Simulation summary

r2SCAN-D4//ωB97X-D3(BJ) run on gas-phase reaction Ta((CH3)3CN)(N(CH3)2)3 + H2O → Ta((CH3)3CNH)(N(CH3)2)3(OH) (remark: not checked against measurements) finished: activation enthalpy at 298 K (from separated reactants, singlet path) = -3.9 kJ/mol
PBE0-D3(BJ)//ωB97X-D3(BJ) run on the gas-phase protolysis SiCl4 + N2H4 → SiCl3NHNH2 + HCl (remark: the same calculation in ωB97M-V missed its lab check on activation energies) finished: activation enthalpy at 298 K (from separated reactants, singlet path) = 47.7 kJ/mol
ωB97M(2)//PBE0-D3(BJ) run on gas-phase reaction TaCl4(NHMe) → TaHCl4 + HN=CH2 (remark: not checked against measurements; the saddle lies below the separated products) finished: activation enthalpy at 298 K (one step) = 182.8 kJ/mol
PBE0-D3(BJ)//ωB97X-D3(BJ) run on reaction of Co(CH2CHCH2)(CO)3 with Si2H6 to form Co(SiH3)(CO)3 and SiH3CH2CHCH2 in the gas phase (remark: not checked against measurements; part of the path wasn't followed, so the barrier may be higher) finished: activation enthalpy at 298 K (from separated reactants, singlet path) = 79.5 kJ/mol
PBE0-D3(BJ)//ωB97X-D3(BJ) run on gas-phase NH3 activation by RhCl3 through oxidative addition to yield RhH(NH2)Cl3 (remark: the same calculation in ωB97M-V missed its lab check on activation energies; a ground state's spin is unsure) finished: activation enthalpy at 298 K (from separated reactants, triplet path) = 38.3 kJ/mol
ωB97M(2)//ωB97M-V run on gas-phase reaction AlH2F → AlF + H2 (remark: the same calculation in ωB97M-V missed its lab check on main-group barriers; the program warned about an electronic state) finished: activation enthalpy at 298 K (one step) = 356.7 kJ/mol
r2SCAN+rVV10//PBE0-D3(BJ) run on gas-phase reaction SiI3N(CH3)2 → SiIN(CH3)2 + I2 (remark: the same calculation in ωB97M-V missed its lab check on main-group barriers; the saddle lies below the separated products) finished: activation enthalpy at 298 K (one step) = 235.2 kJ/mol
rev-vdW-DF2//PBE0-D3(BJ) run on gas-phase reaction Zn(C2H5)(hfac) → ZnH(hfac) + C2H4, hfac: hexafluoroacetylacetonate (remark: the same calculation in ωB97M-V missed its lab check on main-group barriers) finished: activation enthalpy at 298 K (one step) = 184.9 kJ/mol
ωB97M(2)//PBE0-D3(BJ) run on gas-phase reaction Al(N(CH3)2)2(CH3) → AlH(N(CH3)2)(CH3) + CH3NCH2 (remark: the same calculation in ωB97M-V missed its lab check on main-group barriers) finished: activation enthalpy at 298 K (one step) = 180.0 kJ/mol
r2SCAN-D4//PBE0-D3(BJ) run on the gas-phase reaction SiH4 + NH3 → SiH3(NH2) + H2 (remark: not checked against measurements; the barrier from the reactants' complex may be much higher) finished: activation enthalpy at 298 K (one step, from separated reactants) = 155.8 kJ/mol
PBE0-D3(BJ) run on the gas-phase reaction SiMe3(NHEt) → SiMe3(NH2) + C2H4 (remark: not checked against measurements) finished: activation enthalpy at 298 K (one step) = 277.9 kJ/mol, activation entropy at 298 K and 1 bar (one step) = -6 J/(mol K)
ωB97M(2)//PBE0-D3(BJ) run on gas-phase reaction BMe2(NHEt) → BHMe2 + HN=CHMe (remark: not checked against measurements) finished: activation enthalpy at 298 K (one step) = 231.4 kJ/mol
PW6B95-D3(BJ)//ωB97X-D3(BJ) run on gas-phase reaction HfI4 + SiH(NH2)3 → HfHI3 + SiI(NH2)3, second reactant: a molecular model of a hydride on nitride; surface modeled: silicon nitride (remark: not checked against measurements; the saddle lies below the separated products; another of the model's groups binds in the highest saddle, which may lie too low) finished: activation enthalpy at 298 K (from separated reactants, singlet path) = -5.8 kJ/mol
ωB97M-V//PBE0-D3(BJ) run on gas-phase reaction GeMe3(NHEt) → GeMe3(NH2) + C2H4 (remark: not checked against measurements) finished: activation enthalpy at 298 K (one step) = 266.3 kJ/mol, Gibbs energy of activation at 298 K and 1 bar (one step) = 268 kJ/mol, Gibbs energy of activation at 500 K and 1 bar (one step) = 268 kJ/mol, Gibbs energy of activation at 700 K and 1 bar (one step) = 269 kJ/mol
RPBE//PBE0-D3(BJ) run on gas-phase reaction Al(N(CH3)2)2(iPr-amd) → Al(CH3CH(CH3)NC(CH2)NCH(CH3)CH3)(N(CH3)2) + HN(CH3)2, iPr-amd: N,N'-diisopropylacetamidinate (remark: the same calculation in ωB97M-V missed its lab check on main-group barriers; the saddle lies below the separated products) finished: activation enthalpy at 298 K (one step) = 174.4 kJ/mol
CCSD(T)//ωB97X-D3(BJ) run on gas-phase Si2H6 activation by IrCl(CO)3 through oxidative addition to yield Ir(SiH3)2Cl(CO)3 (remark: the same calculation in ωB97M-V missed its lab check on activation energies; its basis overbinds saddles with such heavy atoms, so the barrier is probably too low) finished: activation enthalpy at 298 K (from separated reactants, singlet path) = 47.6 kJ/mol
CCSD(T)//PBE0-D3(BJ) run on gas-phase reaction POCl3 + H2O → POCl2(OH) + HCl (remark: not checked against measurements; the barrier from the reactants' complex may be much higher) finished: activation enthalpy at 298 K (one step, from separated reactants) = 161.9 kJ/mol
ωB97M-V//PBE0-D3(BJ) run on gas-phase reaction GaH2Me → GaH + CH4 (remark: not checked against measurements) finished: activation enthalpy at 298 K (one step) = 271.4 kJ/mol, Gibbs energy of activation at 298 K and 1 bar (one step) = 268 kJ/mol, Gibbs energy of activation at 500 K and 1 bar (one step) = 265 kJ/mol, Gibbs energy of activation at 700 K and 1 bar (one step) = 261 kJ/mol
optB88-vdW//PBE0-D3(BJ) run on gas-phase reaction Si(CH3)3(OCH(CH2N(CH3)2)(CH3)) → CH3CHCHN(CH3)CH3 + Si(CH3)3(OH) (remark: the same calculation in ωB97M-V missed its lab check on main-group barriers) finished: activation enthalpy at 298 K (one step) = 224.0 kJ/mol
ωB97M-V//ωB97X-D3(BJ) run on abstraction AlH(CH3)2(g) + OH(g) → AlH(CH2)(CH3)(g) + H2O(g) (remark: this method missed its lab check on activation energies; the saddle lies below the separated products) finished: activation enthalpy at 298 K (from separated reactants, doublet path) = -102.5 kJ/mol
ωB97M-V//ωB97X-D3(BJ) run on gas-phase abstraction reaction of H atoms with NbCl5 to give NbCl4 and HCl (remark: this method missed its lab check on activation energies) finished: activation enthalpy at 298 K (from separated reactants, doublet path) = 14.9 kJ/mol
ωB97M-V//PBE0-D3(BJ) run on gas-phase reaction BMe2(NHEt) → BMe2(NH2) + C2H4 (remark: not checked against measurements) finished: activation enthalpy at 298 K (one step) = 349.8 kJ/mol, Gibbs energy of activation at 298 K and 1 bar (one step) = 350 kJ/mol, Gibbs energy of activation at 500 K and 1 bar (one step) = 350 kJ/mol, Gibbs energy of activation at 700 K and 1 bar (one step) = 349 kJ/mol
ωB97M-V//ωB97X-D3(BJ) run on gas-phase silylation WH2Cp2 + SiH2Cl2 → WH(SiHCl2)Cp2 + H2 (remark: not checked against measurements) finished: activation enthalpy at 298 K (from separated reactants, singlet path) = 143.7 kJ/mol
CCSD(T)//PBE0-D3(BJ) run on gas-phase reaction CrO2Cl2 + HF → CrO2FCl + HCl (remark: not checked against measurements; the program warned about an electronic state; the barrier from the reactants' complex may be much higher) finished: activation enthalpy at 298 K (one step, from separated reactants) = 71.0 kJ/mol